Computed values

| crystal | space group | case | method | remark | result |
|---|---|---|---|---|---|
| MgNiC$_2$O$_6$ | R$\bar{3}$, no. 148 | - | r²SCAN | - | energy of formation -1.8 eV per atom |
| Ca$_2$Rh$_3$Zn | R$\bar{3}$m, no. 166 | - | MS0 | doubtful: it includes the strain energy of another functional's geometry | energy of formation -0.4 eV per atom |
| Ta2Ru5Co | P4/mmm | +3% biaxial strain in the (100) plane | vdW-DF2 | - | density of states within about 0.2 eV of the Fermi level 1.181 states/eV per atom |
| Cs$_3$RhF$_6$ | C2/m, no. 12 | -2% axial strain in the [010] direction | GGA-PBEsol | - | energy relative to the unstrained cell 0.720 meV/atom; uniaxial stress, positive in tension -0.456 GPa |